formula & symmetry & theory & result \\
\hline
Ba1 In1 Pd2 & P6₃/mmc & DFT-r2SCAN & number of electrons in occupied 5p states per Ba atom 6.0; barycentre of the filled part of the Ba 5p band referenced to the Fermi energy -13.87 eV; number of electrons in occupied 4d states per Pd atom 9.5; barycentre of the filled part of the Pd 4d band referenced to the Fermi energy -2.79 eV; number of electrons in occupied 5s states per In atom 1.4; barycentre of the filled part of the In 5s band referenced to the Fermi energy -5.84 eV \\
Ag1 Cl6 Rb1 Sb1 & P312 & r2SCAN+rVV10 & number of electrons in occupied 4p states per Rb atom 6.0; VBM-referenced center of mass of the occupied Rb 4p partial DOS -9.84 eV; number of electrons in occupied 4d states per Ag atom 9.9; VBM-referenced center of mass of the occupied Ag 4d partial DOS -1.79 eV; number of electrons in occupied 5s states per Sb atom 1.7; VBM-referenced center of mass of the occupied Sb 5s partial DOS -8.83 eV \\